Simulation summary

* orthorhombic niobium molybdenum carbide (NbMo3C4) [Fmm2]: PET-OMat-S (machine-learned potential) lowest optical phonon frequency at Γ (imaginary shown as negative) 217.4 cm^-1
* TiVGe [I4/mmm]: SevenNet-l3i5 (machine-learned potential) formation enthalpy -0.5 eV per atom